Calculated properties

Formula; Space group; Theory; Result
Mn5Pd6Ag; Immm, no. 71; r²SCAN; volume 15.0 Å³ per atom
FePtO4; Cmmm, no. 65; r2SCAN+U; "R at λ = 450 nm 28 %; R at λ = 550 nm 23 %; R at λ = 633 nm 21 %; R at λ = 650 nm 20 %"
Ni4Ga3Al; P4/mmm; r²SCAN; density of states at the Fermi level 0.40 per eV per atom
MgTaFe4; F-43m, no. 216; r2SCAN + SOC; "Ta orbital moment for magnetization along the a axis -0.056 μ_B; Fe orbital moment for magnetization along the a axis 0.054 μ_B"
Sc4Pd2AgZn; R-3m; r²SCAN; worst-axis ρ0λ 12.6 ×10⁻¹⁶ Ω m²
KTlCdCl4; P2_1/m, no. 11; r2SCAN+rVV10; "Cd–Cl nearest-neighbor distance 2.44 angstrom; Tl–Cl nearest-neighbor distance 3.14 angstrom; K–Cl nearest-neighbor distance 3.15 angstrom"
Ti2VO5; C2/c, no. 15; r2SCAN+U; "average Bader volume of Ti 7.1 Å^3; average Bader volume of V 9.2 Å^3; average Bader volume of O 12.4 Å^3"
Sr2CoRhIn4; Amm2; r²SCAN; "worst-axis ρ0λ 26.2 ×10⁻¹⁶ Ω m²; current spin polarization 15 %"
Rh6Be5As; Cmmm, no. 65; r²SCAN; density of states at the Fermi level 0.22 per eV per atom
SiOF2; Pnna; r2SCAN+rVV10; me* 0.64 m_e
La2Ni2Zn; P4/mbm, no. 127; r²SCAN; density of states at the Fermi level 0.63 per eV per atom
La3CrS6; Pnnm, no. 58; r²SCAN; "Cr–S nearest-neighbor distance 2.36 angstrom; La–S nearest-neighbor distance 2.86 angstrom"
La2NiIrB2N2; P-4m2, no. 115; r²SCAN; "La 5d PDOS per atom integrated over occupied states 1.7; mean energy of the filled lanthanum 5d states measured from the Fermi level -3.55 eV; La 4f PDOS per atom integrated over occupied states 0.2; mean energy of the filled lanthanum 4f states measured from the Fermi level -2.91 eV; Ni 3d PDOS per atom integrated over occupied states 8.8; mean energy of the filled nickel 3d states measured from the Fermi level -2.45 eV"
Sc3PS2; Immm, no. 71; r²SCAN; "interband part of Im ε(ω) at a photon energy of 3 eV 4.4; interband part of Im ε(ω) at a photon energy of 5 eV 6.8"
scheelite RaMoO4; -; r²SCAN; "electron eff. mass (ab plane) 1.7 m_e; me* along c 9.3 m_e"
CsUTe2Cl; P2_1/m, no. 11; HSE06; calculated band-gap energy 1.54 eV
KVO(AsO4); Pna2_1, no. 33; HSE06; calculated band-gap energy 2.93 eV
Zr2Rh3Pd3; Pmmm, no. 47; r²SCAN; "Vzz at the Zr nucleus 0.51 ×10²¹ V/m²; EFG asymmetry parameter η at the Zr site 0.75; magnitude of e²qQ/h at the Zr site 2.15 MHz; highest pure quadrupole resonance frequency of zirconium 0.593 MHz"
Ti3NbC2P2; P3m1; r²SCAN; "Ti–C nearest-neighbor distance 2.17 angstrom; Nb–C nearest-neighbor distance 2.23 angstrom; Ti–P nearest-neighbor distance 2.50 angstrom"
Rh5Ga2As; Pbam, no. 55; r²SCAN; "interband part of Im ε(ω) at a photon energy of 0.5 eV 60; interband part of Im ε(ω) at a photon energy of 0.75 eV 43; interband part of Im ε(ω) at a photon energy of 1 eV 36; interband part of Im ε(ω) at a photon energy of 1.25 eV 35; interband part of Im ε(ω) at a photon energy of 1.5 eV 30; interband part of Im ε(ω) at a photon energy of 2 eV 29"
C20H36N4O4P2S4; P-1, no. 2; r2SCAN+rVV10; splitting of the top two valence bands 0.22 eV
CrP2O7; P2_1/c, no. 14; r2SCAN+U; "P–O nearest-neighbor distance 1.50 angstrom; Cr–O nearest-neighbor distance 1.84 angstrom"
K4ReO4; C2/m, no. 12; HSE06; largest absolute integrated magnetization in any Re atomic sphere 0.39 μ_B
LaNi4Sn12; Im-3, no. 204; r²SCAN; "La 5d PDOS per atom integrated over occupied states 2.3; mean energy of the filled lanthanum 5d states measured from the Fermi level -2.55 eV; La 4f PDOS per atom integrated over occupied states 0.2; mean energy of the filled lanthanum 4f states measured from the Fermi level -1.29 eV; Ni 3d PDOS per atom integrated over occupied states 8.9; mean energy of the filled nickel 3d states measured from the Fermi level -2.09 eV"